Computed values

bixbyite In2O3 in Ia-3, Zn on In's site next to a vacancy of In, charge -1, spin 1/2, on the In site with 6 O at a mean 2.18 Å and the In site with 6 O at a mean 2.19 Å, about C1 symmetry, nucleus: In with 5 O at 2.09 to 2.20 Å, 3.36 Å from the atom with the most spin by DD-PBE0 on HSE06 geometries (remark: the isotropic part lacks core polarization) -> isotropic ¹¹⁵In hyperfine coupling a -30.2 MHz, axial ¹¹⁵In hyperfine coupling b (A∥ = a + 2b) 1.62 MHz
indium gallium zinc oxide (InGaZnO4) in P2/m, vacancy–hafnium complex (VIn–HfIn), Ga and Zn ordered in rows, charge -1, spin 1/2, on the In site with 6 O at a mean 2.19 Å and the In site with 6 O at a mean 2.19 Å, about C1 symmetry, nucleus: In with 6 O at 2.10 to 2.26 Å, 2.23 Å from the atom with the most spin by PBEsol on HSE06 geometries (remark: the isotropic part lacks core polarization) -> isotropic ¹¹⁵In hyperfine coupling a -85.4 MHz, axial ¹¹⁵In hyperfine coupling b (A∥ = a + 2b) -1.72 MHz